Li2AgF3 [P-3m1], at 3 GPa by r²SCAN => mean electron effective mass 1.22 electron masses
TaRh₂Al₅ [I4/mmm] by HSE06 => density of states within about 0.2 eV of the Fermi level 0.116 states/eV per atom, shear modulus (Hill average) 103.2 GPa, Young's modulus (Hill average) 255.7 GPa, elastic constant C11 291.9 GPa, elastic constant C12 99.23 GPa, elastic constant C13 105.7 GPa